DFT results

| crystal | case | theory | remark | result |
|---|---|---|---|---|
| a-SiO₂ with an OH site density of 4.1 sites/nm² | reaction O-H* + Hf(NO3)4 → O-Hf(NO3)3* + HNO3 at a full inhibitor layer of acetic acid (bound by AcOH + OH* → C2H3O2* + H2O; 3.4 per nm²), 1.45 nm² periodic slab model | r2SCAN+rVV10 | not checked against measurements; one patch of a glass that a learned potential made; the slab has a lower form | transition-state energy (relative to the separated reactants) 0.11 eV; activation barrier (from the adsorbed state) 1.63 eV; shift of the transition-state energy by the inhibitor (inhibited less uninhibited surface, each at its best site) 0.60 eV; reaction energy (from the separated reactants to the adsorbed products) 0.08 eV; reaction energy (from the separated reactants to the separated products) -0.02 eV |
| bare Ru(0001) | reaction Ru(tmm)(CO)3 → Ru(tmm)(CO)2* + CO* (Ru(tmm)(CO)3 = tricarbonyl(trimethylenemethane)ruthenium) at a full inhibitor layer of pyridine (bound by pyridine → pyridine*; 2.5 per nm²), less one molecule per cell,, 1.57 nm² cell | rev-vdW-DF2//r2SCAN+rVV10 | not checked against measurements | transition-state energy (relative to the separated reactants) -3.10 eV; shift of the transition-state energy by the inhibitor (inhibited less uninhibited surface, each at its best site) 0.24 eV; reaction energy (from the separated reactants to the adsorbed products) -3.13 eV |
| a-Al₂O₃ with an OH site density of 7.2 sites/nm² | reaction HfCpCl3 → Hf(C5H5)Cl2* + Cl* (with one of the surface's OH pulled off it and onto the Hf in the product's settled form; HfCpCl3 = trichloro(cyclopentadienyl)hafnium), 1.11 nm² periodic slab model | ωB97M-V//r2SCAN+rVV10 | r2SCAN+rVV10 missed its lab check on barriers; one patch of a glass that a learned potential made; other bonds change too; the saddle may be that of another motion; the slab has a lower form | transition-state energy (relative to the separated reactants) -1.12 eV |
| a-HfO₂ with an OH site density of 6.7 sites/nm² | reaction [C6H6N]* + HfCl4 → Cl* + [C6H6N]HfCl3 at a full inhibitor layer of aniline (bound by aniline + OH* → C6H6N* + H2O; 4.2 per nm²), 1.19 nm² periodic slab model | ωB97M-V//r2SCAN+rVV10 | not checked against measurements; from a constrained structure, not a true saddle; one patch of a glass that a learned potential made | transition-state energy (relative to the separated reactants) 0.38 eV; activation barrier (from the adsorbed state) 1.07 eV |